With LAK on r²SCAN geometries, we obtain for an In atom (neighbours O at 2.08, 2.14, 2.21 and 2.30 Å; H at 1.73 Å; nearest metal Zn at 3.23 Å; 1.73 Å from the defect) at interstitial H (charge -1; as H on metal; nearest metals In at 1.7 Å, Ga at 1.9 Å, Ga at 2.9 Å, In at 3.4 Å and In at 3.5 Å) in amorphous InGaZnO₄ (a-InGaZnO₄) (remark: such values missed their lab check, which had only other elements; a learned potential made the glass; usually not the lowest form at this charge) a C_Q (e²qQ/h) of ¹¹⁵In of -415 MHz and a quadrupolar asymmetry parameter ηQ of 0.23.